Computed values

[GGA-PBEsol] 4H-carborundum, Sn dopant on a C site (Sn_{C}), 4H polytype, hexagonal (h) C site, neutral (remark: from a small supercell, whose images affect the defect strongly): d(Sn–Si) for the 3 closest Si atoms = 2.27 Å, longitudinal force constant ΦL(Sn–Si) for the 3 Si atoms nearest to Sn = 17.9 eV/Å², interatomic distance r(Sn–Si) to the 4th closest Si atom = 2.29 Å, spring constant along the line from tin to the 4th closest silicon atom = 16.2 eV/Å²
[GGA-PBEsol] Si (elemental silicon), Sn at a substitutional site (Sn_{Si}), neutral: d(Sn–Si) for the 4 closest Si atoms = 2.52 Å, longitudinal force constant ΦL(Sn–Si) for the 4 Si atoms nearest to Sn = 7.9 eV/Å²